adsorbed CH3C(O)CHC(CH2)O on Sc–Si-terminated ScSi(010) (lattice constants ordered c < a < b) was studied in rev-vdW-DF2 (remark: the program warned about an electronic state), where its shortest bond from adsorbate C to surface Sc equals 2.45 Å, its shortest bond from adsorbate O to surface Sc equals 2.01 Å, its longest C-C bond length within the adsorbate equals 1.51 Å and its longest C-O bond length within the adsorbate equals 1.32 Å.